DFT results

r2SCAN predicts that ScP on 4H-SiC(000-1) has an interfacial energy σ of 2.03 J/m^2.
r2SCAN gives a film of α-FeSi$_{2}$ on Si(001) an interfacial energy σ of 1.25 J/m^2.
r2SCAN+rVV10 with HSE06 band edges predicts that Fm-3m MgO(100) on P4/nmm SnO(001) has a valence band offset of MgO with respect to SnO of -2.32 eV and a conduction band offset of MgO with respect to SnO of 4.13 eV.
r2SCAN with HSE06 band edges gives AuCu3 on SiGe(110) (remark: this method failed its lab check) a barrier height Φ$_{Bn}$ of 0.70 eV and a barrier height Φ$_{Bp}$ of 0.34 eV.
r2SCAN+rVV10 with dielectric-dependent hybrid r2SCAN band edges predicts that AgInS$_{2}$(110) [I$\bar{4}$2d] grown on AgGaSe$_{2}$(110) [I$\bar{4}$2d], coincidence cell 3 (remark: this method missed its lab check) has a valence band offset of AgInS$_{2}$ with respect to AgGaSe$_{2}$ of -0.48 eV and a conduction band offset of AgInS$_{2}$ with respect to AgGaSe$_{2}$ of -0.33 eV.
r2SCAN+rVV10 predicts that P63/mmc Ti3SiC2(0001) on P63mc CdS(10-10) (remark: this method failed a lab check: work of separation) has an ideal work of separation of 2.61 J/m^2.
r2SCAN+rVV10 gives Co(0001) on Zr-terminated SrZrO$_{3}$(101) (remark: this method failed a lab check: a work of adhesion's change between two substrates) an ideal work of separation of 1.52 J/m^2, a work of adhesion W$_{ad}$ (at most 2γ_metal) of 1.52 J/m^2 and an equilibrium contact angle of 114 deg.
r2SCAN with HSE06 band edges gives crystalline Ru$_{3}$Re on an a-HfO$_{2}$ substrate, with 7 O/nm² at the interface (remark: a learned potential made the glass; doubtful) a barrier height Φ$_{Bp}$ of 2.534 eV.
a dielectric-dependent hybrid+SOC gives the interface of La$_{0.5}$Y$_{0.5}$ScO$_{3}$ with SrZr$_{0.5}$Sn$_{0.5}$O$_{3}$ on a (001) SrZr$_{0.5}$Sn$_{0.5}$O$_{3}$ substrate a valence band offset of La$_{0.5}$Y$_{0.5}$ScO$_{3}$ with respect to SrZr$_{0.5}$Sn$_{0.5}$O$_{3}$ of 0.738 eV, a calculated E$_{g}$(La$_{0.5}$Y$_{0.5}$ScO$_{3}$) of 6.118 eV and a calculated E$_{g}$(SrZr$_{0.5}$Sn$_{0.5}$O$_{3}$) of 6.703 eV.
r2SCAN+rVV10 with HSE06 band edges gives K(110) on SrO-terminated SrTiO$_{3}$(001) a barrier height Φ$_{Bn}$ of 0.32 eV.
r2SCAN+rVV10 with HSE06 band edges predicts that ZnSnP$_{2}$(100) [I$\bar{4}$2d] grown on InVO$_{4}$(011) [Cmcm] has a valence band offset of ZnSnP$_{2}$ with respect to InVO$_{4}$ of 2.69 eV and a conduction band offset of ZnSnP$_{2}$ with respect to InVO$_{4}$ of -0.24 eV.
r2SCAN predicts that ZrSi on Si(111), with segregated Pt has an interfacial energy σ of 0.45 J/m^2.
r2SCAN+rVV10 with HSE06 band edges gives a Re(0001) contact to 1L MoS$_{2}$ (remark: this method failed a lab check: a barrier's change between two contacts, against spectra) a barrier height Φ$_{Bn}$ of 0.58 eV and a barrier height Φ$_{Bp}$ of 1.497 eV.
r2SCAN gives a film of HfRu on ZnO(000$\bar{1}$) an interfacial energy σ of -1.48 J/m^2.
r2SCAN+rVV10 gives the Co$_{2}$MnSi(110) [Fm$\bar{3}$m]/Cu$_{3}$NbSe$_{4}$(110) [P$\bar{4}$3m] interface (remark: this method failed a lab check: work of separation) an ideal work of separation of 1.43 J/m^2.
r2SCAN+rVV10 with HSE06 band edges gives AgI(110) [F$\bar{4}$3m] grown on CdTe(110) [F$\bar{4}$3m] (remark: not checked against measurements) a valence band offset of AgI with respect to CdTe of -0.34 eV and a conduction band offset of AgI with respect to CdTe of 0.65 eV.
r2SCAN with HSE06 band edges predicts that a film of Ni$_{3}$Ge on ZnO(0001) (remark: this method failed its lab check) has a barrier height Φ$_{Bn}$ of 0.01 eV and a barrier height Φ$_{Bp}$ of 2.49 eV.
r2SCAN+rVV10 predicts that the ScPt(110) [Pm$\bar{3}$m]/Mg$_{2}$NF(101) [I4$_{1}$/amd] interface (remark: this method failed a lab check: work of separation) has an ideal work of separation of 1.26 J/m^2.
r2SCAN gives a film of ZrPd$_{3}$ on AlGaN$_{2}$(000$\bar{1}$) an interfacial energy σ of 1.99 J/m^2.
r2SCAN+rVV10 predicts that the Ca$_{4}$Bi$_{2}$O(001) [I4/mmm]/Ge(111) [Fd$\bar{3}$m] interface has an ideal work of separation of 1.04 J/m^2, a shortest interatomic distance across the interface of 2.85 Å and an interface dipole of -1.53 eV.
r2SCAN+rVV10 with HSE06 band edges predicts that Fddd Ag2SO4(001) on P4/nmm PbClF(001) has a valence band offset of Ag$_{2}$SO$_{4}$ with respect to PbClF of 1.17 eV.
r2SCAN+rVV10 with HSE06 band edges gives a CoSi$_{2}$(111) contact to 1L WSSe (Se side down) (remark: this method failed a lab check: a barrier's change between two contacts, against spectra) a barrier height Φ$_{Bn}$ of 1.665 eV and a barrier height Φ$_{Bp}$ of 0.265 eV.
r2SCAN+rVV10 with HSE06 band edges predicts that a WSi$_{2}$N$_{4}$/Mo$_{0.5}$W$_{0.5}$Te$_{2}$ heterobilayer (remark: this method failed a lab check: barrier for holes) has a valence band offset of Mo$_{0.5}$W$_{0.5}$Te$_{2}$ with respect to WSi$_{2}$N$_{4}$ of 0.844 eV.
r2SCAN+rVV10 predicts that the TaIr$_{3}$(100) [Pm$\bar{3}$m]/B$_{4}$C(010) [Cm] interface (remark: this method failed a lab check: work of separation) has an ideal work of separation of 4.62 J/m^2.